Simulation summary

DFT (LDA) run on Ti3VO8 [P2/m] finished: magnetic moment per atom = 0.08 μB per atom
hybrid DFT (HSE06) run on AlTaO₄ [Pbcn, orthorhombic], +0.8% isotropic strain within the (010) plane finished: calculated E_g = 4.95 eV